DFT results

Co1 Mo2 S4 (space group C2/m, monoclinic), +1% (010) biaxial strain by PBE → density of electronic states g(E) within roughly 0.2 eV on either side of the Fermi level 0.496 states/eV per atom, strain energy 2.139 meV per atom, average in-plane stress (σxx + σyy)/2 (tensile > 0) 2.295 GPa